r2SCAN gives an H atom (neighbours Ga at 1.61 Å (which has 3 O), Zn at 1.83 Å (3 O); nearest O at 2.61 and 2.66 Å) at an O vacancy holding one H (charge +1; as H on metal; the missing O was bonded to 2 Ga and 2 Zn; nearest metals Zn at 1.7 Å, Ga at 1.7 Å, Ga at 2.3 Å, Zn at 2.6 Å and Zn at 3.6 Å) in a-InGaZnO4 (remark: such values missed their lab check, which had only other elements; a learned potential made the glass) a ²H NMR quadrupolar coupling parameter C_Q of 0.076 MHz and an EFG asymmetry parameter η of 0.23.